DFT results

Nd2ReC2 in Pnma, no. 62; r2SCAN (remark: 4f levels left out); calculated band gap with spin-orbit coupling: 0.00 eV
SrPdPt2Ge2 in P-3m1; r2SCAN; calculated band gap with spin-orbit coupling: 0.00 eV
SrIr4SnP2 in P4/mmm; HSE06; calculated band gap with spin-orbit coupling: 0.00 eV
BiIrS2 in R-3m, no. 166; HSE06; calculated band gap with spin-orbit coupling: 0.00 eV
Ti2CrNiIr2Al2 in P-4m2, no. 115; r2SCAN; calculated band gap with spin-orbit coupling: 0.00 eV
Pd4Au3Ga in I4/mmm, no. 139; HSE06; calculated band gap with spin-orbit coupling: 0.00 eV
La2GdMg3Ir2Pd in Amm2, no. 38; r2SCAN; calculated band gap with spin-orbit coupling: 0.00 eV
Y2Ir3Pd2B4 in Fmmm, no. 69; r2SCAN; calculated band gap with spin-orbit coupling: 0.00 eV